Calculated properties

When BaCoO$_{5}$Ta [C2/c, #15] is calculated with vdW-DF-C09 (remark: doubtful: it includes the strain energy of another functional's geometry), the ΔE$_{f}$ is -2.5 eV atom⁻¹.
When Ir3Rh5Sn4 [Pm] is calculated with HSE06, the ΔE$_{f}$ is -0.4 eV atom⁻¹.